DFT results

Calculations on BaMg2As2 (Fddd, no. 70) with PET-OMAD-S (machine-learned potential) yield an E − E(I4/mmm) of 48.04 meV/atom.